Computed values

crystal & space group & case & functional & result \\
\hline
La$_2$Rh$_4$CoAs$_3$ (lanthanum rhodium cobalt arsenide) & P-4m2, tetragonal & - & MACE-MPA-0 (machine-learned potential) & VRH shear modulus G 40.98 GPa; Hill Young's modulus E$_H$ 111.6 GPa; elastic modulus C$_{11}$ 191.4 GPa; elastic modulus C$_{12}$ 87.18 GPa; elastic modulus C$_{13}$ 116.5 GPa; elastic modulus C$_{33}$ 193.2 GPa \\
Ti-W-Ni-Al compound TiWNiAl$_5$ & P2, monoclinic & - & PET-OMat-S (machine-learned potential) & VRH shear modulus G 77.83 GPa; Hill Young's modulus E$_H$ 195.2 GPa; ν$_H$ 0.254; polycrystalline longitudinal sound velocity 6.284 km s⁻¹; transverse wave speed c$_T$ in a polycrystalline solid 3.608 km s⁻¹; Θ$_D$ (elastic) 486.3 K \\
Nb-Ta-Mo compound Nb$_3$Ta$_2$Mo$_2$ & R-3m, rhombohedral & - & PET-OMAD-S (machine-learned potential) & VRH shear modulus G 47.95 GPa; Hill Young's modulus E$_H$ 132.3 GPa; elastic modulus C$_{11}$ 240.1 GPa; elastic modulus C$_{12}$ 152.1 GPa; elastic modulus C$_{13}$ 155.2 GPa; elastic modulus C$_{33}$ 245.7 GPa \\
Zr$_3$Pt$_4$As$_4$ (zirconium platinum arsenide) & I-42m, tetragonal & in the unit cell of Zr$_3$Pt$_4$Sb$_4$ & r2SCAN & VRH shear modulus G 33.31 GPa; Hill Young's modulus E$_H$ 86.10 GPa; elastic modulus C$_{11}$ 100.7 GPa; elastic modulus C$_{12}$ 55.29 GPa; elastic modulus C$_{13}$ 52.04 GPa \\
Mo$_2$IrGe$_2$ (molybdenum iridium germanide) & P4/mbm, tetragonal & - & MACE-MPA-0 (machine-learned potential) & VRH shear modulus G 70.32 GPa; Hill Young's modulus E$_H$ 190.1 GPa; elastic modulus C$_{11}$ 332.3 GPa; elastic modulus C$_{12}$ 201.3 GPa; elastic modulus C$_{13}$ 184.5 GPa; elastic modulus C$_{33}$ 210.4 GPa \\
GaAlAsSb & P3m1 & on the lattice of GaAlPSb & LDA & VRH shear modulus G 35.88 GPa; Hill Young's modulus E$_H$ 93.39 GPa; elastic modulus C$_{11}$ 128.5 GPa; elastic modulus C$_{12}$ 56.27 GPa; elastic modulus C$_{13}$ 43.59 GPa; elastic modulus C$_{33}$ 162.7 GPa \\
Ni-Li compound Ni$_3$Li & Pmm2, orthorhombic & - & PET-OMat-S (machine-learned potential) & VRH shear modulus G 62.33 GPa; Hill Young's modulus E$_H$ 162.2 GPa; ν$_H$ 0.301; polycrystalline longitudinal sound velocity 5.574 km s⁻¹; transverse wave speed c$_T$ in a polycrystalline solid 2.974 km s⁻¹; Θ$_D$ (elastic) 447.8 K \\
Mg$_2$CuAlS$_4$ (magnesium copper aluminum sulfide) & I-42m, tetragonal & - & r2SCAN & VRH shear modulus G 26.75 GPa; Hill Young's modulus E$_H$ 71.35 GPa; elastic modulus C$_{11}$ 90.92 GPa; elastic modulus C$_{12}$ 60.07 GPa; elastic modulus C$_{13}$ 60.86 GPa \\
ClPTe & P3m1, trigonal & - & PBEsol+D3 & VRH shear modulus G 26.37 GPa; Hill Young's modulus E$_H$ 65.86 GPa; elastic modulus C$_{11}$ 107.9 GPa; elastic modulus C$_{12}$ 26.96 GPa; elastic modulus C$_{13}$ 24.86 GPa \\
ScPdAs$_2$ (scandium palladium arsenide) & P4/nmm, tetragonal & - & PET-OMat-S (machine-learned potential) & VRH shear modulus G 33.53 GPa; Hill Young's modulus E$_H$ 89.84 GPa; elastic modulus C$_{11}$ 131.2 GPa; elastic modulus C$_{12}$ 80.44 GPa; elastic modulus C$_{13}$ 74.26 GPa; elastic modulus C$_{33}$ 121.8 GPa \\
Ti-Mo-Co-Ga compound TiMoCo$_3$Ga$_3$ & P-4m2, tetragonal & - & PET-OMat-S (machine-learned potential) & VRH shear modulus G 29.51 GPa; Hill Young's modulus E$_H$ 83.48 GPa; elastic modulus C$_{11}$ 191.0 GPa; elastic modulus C$_{12}$ 187.6 GPa; elastic modulus C$_{13}$ 129.9 GPa; elastic modulus C$_{33}$ 197.7 GPa \\
Fe-Cu compound Fe$_7$Cu & Fm-3m, cubic & - & EAM (force field) & VRH shear modulus G 29.63 GPa; Hill Young's modulus E$_H$ 81.51 GPa; elastic modulus C$_{11}$ 115.0 GPa; elastic modulus C$_{12}$ 106.4 GPa; elastic modulus C$_{44}$ 79.14 GPa; ν$_H$ 0.376 \\